Ni$_8$Gd$_2$SiGe (Immm, #71) | DFT (PBEsol) | alloy formation enthalpy from the Cmmm parent compounds GdNi$_4$Si and GdNi$_4$Ge: -0.037 meV per atom | Poisson's ratio (Hill): 0.306 | speed of sound (longitudinal, polycrystalline): 5.375 km/s | S-wave velocity of the polycrystalline material: 2.841 km/s | Debye temperature from elastic constants: 397.7 K